First-principles data

Calculations on TlW3O9 (P6mm) (biaxially strained by -1.2% in the (10-10) plane) with PBE (remark: doubtful) yield a strain energy of 6.405 meV per atom.
Calculations on ZnSiN2 (R3m) (-1.2% biaxial strain in the (0001) plane) with PBEsol yield a strain energy of 4.053 meV per atom and an avg. in-plane stress (+ = tension) of -5.081 GPa.
With optB88-vdW, we obtain for TlGaSeTe (R3m) (+2.4% shear strain between [1-100] and [0001]) (remark: doubtful: it includes the strain energy of another functional's geometry) a strain energy of 0.897 meV per atom.
Calculations on a freestanding sheet of stannous oxide (under an in-plane biaxial strain of -1.2%) with MACE-MPA-0 (machine-learned potential) yield a strain energy of 1.746 meV per atom and an average in-plane stress (tensile positive) of -0.643 N/m.
With MACE-MPA-0 (machine-learned potential), we obtain for RuIn3 (P42/mnm) (+3.6% biaxial strain in the (001) plane) a strain energy of 24.36 meV per atom and an avg. in-plane stress (+ = tension) of 4.644 GPa.
With r²SCAN, we obtain for WZr2SiO8 (R3m) (+2.25% strain applied along the [0001] axis) a strain energy of 2.765 meV per atom and a uniaxial stress (+ tensile, − compressive) of 1.621 GPa.
With PBE, we obtain for TaNbO5 (Pmn21) (+1.6% biaxial strain in the (001) plane) a strain energy of 5.055 meV per atom and an avg. in-plane stress (+ = tension) of 3.695 GPa.
With PET-OMat-S+D3(BJ) (machine-learned potential), we obtain for Zn8S5Se3 (P3m1) (+2% biaxial strain in the (0001) plane) a strain energy of 7.201 meV per atom and an avg. in-plane stress (+ = tension) of 2.690 GPa.